Formula; Case; Method; Remark; Result
the gas-phase protolysis BBr3 + HI → BBr2I + HBr; -; ωB97M-V//ωB97X-D3(BJ); this method missed its lab check on activation energies; H(TS) − H(separated reactants) at 298 K on the singlet (S = 0) surface 96.2 kJ mol⁻¹
interstitial C in the W(110) subsurface; most stable subsurface site at depths of 2.15 to 4.3 Å, 1.8 C per nm²; rev-vdW-DF2; this method missed its lab check on pure metals; "carbon absorption energy from CH4 gas with release of 2 H2 to the gas phase (positive = endothermic) 2.84 eV; energy with respect to surface-adsorbed C 1.98 eV"